compound, system, functional, remark, "reactive chemisorption energy, gas-phase reference (negative = exothermic) [eV]"
"HfCp(NMe2)3 adsorbed on Si(100)-(2×1), with one F on each dimer atom", "coverage 0.85 per nm², reacted: split into HfC9H17N2F (with F from the surface, unbound) and C2H6N (on Si), 1 Hf-N bond opened", rev-vdW-DF2//r2SCAN+rVV10, not checked against measurements; other products may be lower, -1.62
CF2 on F-functionalized α-cristobalite SiO2(101) (4.9 F per nm²), "coverage 0.61 per nm², reacted: CF3 (with F from the surface, on Si)", ωB97M-V//r2SCAN+rVV10, not checked against measurements; other products may be lower, -0.64